Simulation summary

Ti2Al3 in P4/m was studied in r²SCAN, where its interband imaginary permittivity ε″ at 0.5 eV equals 63, its interband imaginary permittivity ε″ at 0.75 eV equals 44, its interband imaginary permittivity ε″ at 1 eV equals 33, its interband imaginary permittivity ε″ at 1.25 eV equals 29, its interband imaginary permittivity ε″ at 1.5 eV equals 26 and its interband imaginary permittivity ε″ at 2 eV equals 19.
Ruddlesden-Popper Sr2CoO4 was studied in r²SCAN+U, where its interband imaginary permittivity ε″ at 3 eV equals 2.8 and its interband imaginary permittivity ε″ at 5 eV equals 1.8.
Within r²SCAN, BaPdAuGaSn in P4/nmm is found to have an interband imaginary permittivity ε″ at 0.5 eV of 69, an interband imaginary permittivity ε″ at 0.75 eV of 40, an interband imaginary permittivity ε″ at 1 eV of 25, an interband imaginary permittivity ε″ at 1.25 eV of 25, an interband imaginary permittivity ε″ at 1.5 eV of 22 and an interband imaginary permittivity ε″ at 2 eV of 12.
SrPt2Zn5 in Immm was studied in r²SCAN, where its interband imaginary permittivity ε″ at 0.5 eV equals 77, its interband imaginary permittivity ε″ at 0.75 eV equals 53, its interband imaginary permittivity ε″ at 1 eV equals 35, its interband imaginary permittivity ε″ at 1.25 eV equals 28, its interband imaginary permittivity ε″ at 1.5 eV equals 24 and its interband imaginary permittivity ε″ at 2 eV equals 16.
Ca2YGa4 in Immm was studied in r²SCAN, where its interband imaginary permittivity ε″ at 0.5 eV equals 10, its interband imaginary permittivity ε″ at 0.75 eV equals 17, its interband imaginary permittivity ε″ at 1 eV equals 27, its interband imaginary permittivity ε″ at 1.25 eV equals 23, its interband imaginary permittivity ε″ at 1.5 eV equals 15 and its interband imaginary permittivity ε″ at 2 eV equals 21.
La2NiZn7 in P-4m2 was studied in r²SCAN, where its interband imaginary permittivity ε″ at 3 eV equals 8.4 and its interband imaginary permittivity ε″ at 5 eV equals 7.0.
ScHfFeCo in F-43m was studied in r²SCAN, where its interband imaginary permittivity ε″ at 0.5 eV equals 18, its interband imaginary permittivity ε″ at 0.75 eV equals 27, its interband imaginary permittivity ε″ at 1 eV equals 35, its interband imaginary permittivity ε″ at 1.25 eV equals 33, its interband imaginary permittivity ε″ at 1.5 eV equals 26 and its interband imaginary permittivity ε″ at 2 eV equals 19.
SrCaZn10 in Pmmm was studied in r²SCAN, where its interband imaginary permittivity ε″ at 0.5 eV equals 109, its interband imaginary permittivity ε″ at 0.75 eV equals 26, its interband imaginary permittivity ε″ at 1 eV equals 14, its interband imaginary permittivity ε″ at 1.25 eV equals 15, its interband imaginary permittivity ε″ at 1.5 eV equals 18 and its interband imaginary permittivity ε″ at 2 eV equals 25.
Within r²SCAN, La4Ga3 in R-3 is found to have an interband imaginary permittivity ε″ at 0.5 eV of 94, an interband imaginary permittivity ε″ at 0.75 eV of 53, an interband imaginary permittivity ε″ at 1 eV of 35, an interband imaginary permittivity ε″ at 1.25 eV of 33, an interband imaginary permittivity ε″ at 1.5 eV of 32 and an interband imaginary permittivity ε″ at 2 eV of 23.
Within r²SCAN, Li4Nd3Ge4 in Immm is found to have an interband imaginary permittivity ε″ at 3 eV of 14 and an interband imaginary permittivity ε″ at 5 eV of 9.9.
Within r²SCAN, ScMg3Ag in C2/m is found to have an interband imaginary permittivity ε″ at 0.5 eV of 104, an interband imaginary permittivity ε″ at 0.75 eV of 63, an interband imaginary permittivity ε″ at 1 eV of 35, an interband imaginary permittivity ε″ at 1.25 eV of 26, an interband imaginary permittivity ε″ at 1.5 eV of 21 and an interband imaginary permittivity ε″ at 2 eV of 16.
Within r²SCAN, BaAuZn in C2/m is found to have an interband imaginary permittivity ε″ at 0.5 eV of 65, an interband imaginary permittivity ε″ at 0.75 eV of 45, an interband imaginary permittivity ε″ at 1 eV of 31, an interband imaginary permittivity ε″ at 1.25 eV of 26, an interband imaginary permittivity ε″ at 1.5 eV of 18 and an interband imaginary permittivity ε″ at 2 eV of 12.
TiCuAuIn in F-43m was studied in r²SCAN, where its interband imaginary permittivity ε″ at 3 eV equals 24 and its interband imaginary permittivity ε″ at 5 eV equals 8.6.
Within r²SCAN, Hf6ZrNb in Amm2 is found to have an interband imaginary permittivity ε″ at 3 eV of 15 and an interband imaginary permittivity ε″ at 5 eV of 7.9.
AuSb3 in Cmmm was studied in r²SCAN+rVV10, where its interband imaginary permittivity ε″ at 0.5 eV equals 91, its interband imaginary permittivity ε″ at 0.75 eV equals 94, its interband imaginary permittivity ε″ at 1 eV equals 82, its interband imaginary permittivity ε″ at 1.25 eV equals 50, its interband imaginary permittivity ε″ at 1.5 eV equals 31 and its interband imaginary permittivity ε″ at 2 eV equals 13.
Within r²SCAN, Hf2TcIr in Fm-3m is found to have an interband imaginary permittivity ε″ at 3 eV of 19 and an interband imaginary permittivity ε″ at 5 eV of 11.